Simulation summary

[HSE06] ordered Hf0.5Zr0.5O2 [Pc], (Mg_Hf + Al_Zr) complex, ordered arrangement of the alloy atoms (remark: the host may rearrange around Al_Zr–Mg_Hf(-1); Al_Zr–Mg_Hf can rearrange into a lower defect): net magnetic moment of the defect with charge -1 = 0 μ_B
[r2SCAN+rVV10] C8H7CuO2S [Pc]: exfoliation energy per unit area = 14.6 meV/Å^2, layer exfoliation energy (ΔE_exf) = 8 meV atom⁻¹, IE (monolayer) = 4.38 eV, electron affinity EEA of the free-standing monolayer = 3.04 eV, layer height h from lowest to highest nucleus = 17.92 Å
[HSE06] sapphire (Al2O3), (O_i + F_O) complex (remark: F_O–O_i(-1) has rearranged away from the named sites): pairing energy (positive if bound) for F_O⁺¹ + O_i⁻² ⇌ (F_O–O_i)⁻¹ = 3.66 eV
[PBE0] monoclinic HfO2 [P2_1/c], (Mg_Hf + Lu_Hf) complex (remark: the host may rearrange around Lu_Hf–Mg_Hf(+2); the host may rearrange around Lu_Hf–Mg_Hf(+1)): ε(+1/+2) − Ev = 0.60 eV